Calculated properties

## tantalum nitride (TaN) (P6̄2m, no. 189), solute Cr atoms, rich limits set by the pure elements or spontaneous vacancies, ignoring other compounds
PBEsol on r2SCAN geometries results
remark: the same calculation in r2SCAN missed its lab check; may not be converged with the cell's size; this route is in doubt
equilibrium activation energy Q for diffusion via Ta vacancies in the Ta-rich limit, measured from its lowest-energy site: 7.43 eV
equilibrium activation energy Q for diffusion via Ta vacancies in the N-rich limit, measured from its lowest-energy site: 4.75 eV

## α-quartz SiO2 (P3221), C on Si's site next to Ge on Si's site, net spin 1 μB at charge +1 and 0 μB at charge 0
r2SCAN results
remark: one vibration describes it poorly; from an extrapolated curve; such values missed their lab check
dimensionless Huang–Rhys coupling constant S for the defect relaxing in charge state +1 from its charge 0 geometry: 49

## NbC (Fm-3m), Cd migration by the vacancy mechanism, on Nb's site, paired with a vacancy of Nb
r2SCAN results
remark: this method missed its lab check; an upper bound
Q at fixed vacancy concentration: 3.65 eV

## gaseous AlAsC12H28, the monomer of Al2(C8H18As)2(Et)4 (C8H18As has SMILES CC(C)(C)[As-]C(C)(C)C), from the crystal with space group P2/c, 2 formula units per primitive cell, hypothetical packing copied from the In analogue
rev-vdW-DF2 results
total dipole moment μ_tot: 1.11 D

## clean (001) face of HfO₂ in the monoclinic phase, C atom (bonded to 3 H and C; one of 2 alike) of intact adsorbed Ru(EtCp)2, coverage 0.95 per nm²
r2SCAN ΔSCF on r2SCAN+rVV10 geometries results
remark: its lab check passed, but had no case like this; the surface is metastable, as it has a lower form; partly dissociated, with a bond stretched by over 18%; a bond of the surface opens
C 1s binding energy (referenced to the vacuum level of the adsorbate-free surface, calibrated to one measured line): 290.23 eV

## amorphous 2:3:1 indium-gallium-zinc oxide, In atom (bonded to 4 O; to 5 O without the defect; 3.90 Å from the defect) at an O vacancy (charge 0; the missing O was bonded to 1 In, 1 Ga and 2 Zn; nearest metals Ga at 1.3 Å, Zn at 1.8 Å, Zn at 1.9 Å, In at 2.4 Å and In at 3.3 Å)
r2SCAN results
remark: not checked against measurements; a learned potential made the glass; with the core hole its sign may differ
initial-state indium 1s core-electron binding energy minus its mean value in the film without defects: 0.27 eV
In 1s BE shift (initial state only, same atom, defective minus pristine): -0.10 eV

## ZnSnO₃ in non-crystalline form, reaction Zn-O + H2 → Zn-H + H-O of one molecule with one Zn-O bond, at one 2.07 Å bond picked for a low transition state, with the attacked Zn bonded to 4 O, and the leaving O to 3 Zn and 1 Sn at angles of 97°, 111° and 125° to the bond
PBE0-D3(BJ) on r2SCAN+rVV10 geometries results
remark: not checked against measurements; a learned potential made the glass; other bonds change too; the search is unsure in glasses with a metal; includes a lasting rearrangement of the glass
reactant complex energy with respect to the isolated molecule and the empty glass: 0.37 eV

## amorphous In-Ga oxide (In:Ga = 2:1), Ga atom (bonded to 4 O; 2.84 Å from the defect) at an O vacancy holding two H (charge +2; as one H on metal and a hydroxyl; the missing O was bonded to 1 In and 2 Ga; nearest metals Ga at 1.8 Å, Ga at 2.0 Å, In at 2.6 Å, In at 3.3 Å and In at 3.3 Å)
r2SCAN results
remark: not checked against measurements; a learned potential made the glass; includes a lasting rearrangement of the glass; without the cell's charged background, about 0.2 eV higher per unit of positive charge; with the core hole its sign may differ
initial-state gallium 1s core-electron binding energy minus its mean value in the film without defects: 0.46 eV
Ga 1s BE shift (initial state only, same atom, defective minus pristine): 0.01 eV